DFT results

At the RPBE//rev-vdW-DF2 level, HI(a) → H(a) + I(a) on the Ir(111) surface predosed with fluorine to a coverage of 13.6 atoms/nm² (periodic surface cell of 1.03 square nanometres) (remark: any barrier to entering the layer is left out) shows an ETS − E(gas-phase reactant) of -0.21 eV.